Calculations on intermetallic Y3Al5 [Cmcm] with DFT (r2SCAN) yield a DOS at EF of 0.53 per eV per atom.

Calculations on ordered ScPtIn1.5Ga0.5 [Cm] with DFT (r2SCAN) yield a DOS at EF of 0.38 per eV per atom.

Calculations on PdBi [P63/mmc] with DFT (r2SCAN) yield a DOS at EF of 0.42 per eV per atom.

Calculations on the strontium nickel phosphide Sr3Ni2P3 [Cmcm] with DFT (r2SCAN) yield a DOS at EF of 0.29 per eV per atom.

Calculations on HoNiO3 [Pnma] with r2SCAN+U yield a DOS at EF of 0.13 per eV per atom.

With DFT (r2SCAN), we obtain for intermetallic MgZrTi [Cmcm] a DOS at EF of 0.64 per eV per atom.

Calculations on the sodium neptunium hafnium sulfide Na3Np2HfS6 [C2/m] with DFT (r2SCAN) yield a DOS at EF of 0.31 per eV per atom.

Calculations on SrBi3Ru4O14 [C2] with DFT (r2SCAN) yield a DOS at EF of 0.21 per eV per atom.